DFT results

| crystal | symmetry | system | theory | remark | E_vac − E_VBM [eV] |
|---|---|---|---|---|---|
| KLaSSe | R3m | (11-20) surface, 10.8 Å film | GAM | - | 4.26 |
| SbBO3 | - | P substituting for Sb in a sheet, 1 in 6 | r2SCAN+D3(BJ) | doubtful | 6.13 |
| InCrS3 | Cmc21 | 2D sheet, 1 monolayer | rVV10 | - | 6.15 |
| magnesium cyanamide | P63/mmc | (11-20) face, 8.1 Å slab | SCAN+rVV10 | - | 5.39 |
| RbNaPb2As2 | P3m1 | (11-20) face, 6.4 Å slab | HISS | - | 3.82 |
| Si2GeSn | Fmm2 | (100) face, 12.1 Å film with H-terminated surfaces | r2SCAN+rVV10 | - | 4.58 |
| SnGe | P63/mmc | (10-11) face, 10.9 Å film with H-terminated surfaces | r2SCAN | - | 4.58 |
| rubidium calcium chloride | P4/mbm | (100) face, 3.7 Å slab | HSE12 | - | 7.75 |
| CdI2-type cobalt(II) bromide | - | 2D sheet, 1 monolayer | HSE12 | - | 7.76 |
| HfSnSSe3 | - | neutral Se vacancy (site 2 of 3) in a sheet, 24-atom cell | PBEsol | - | 5.82 |
| ScPb2BiO6 | P21/c | (010) face, 11.7 Å slab | r2SCAN | - | 6.03 |
| Rb3K2AgSb2 | R-3m | (11-20) face, 9.1 Å slab | r2SCAN | - | 2.75 |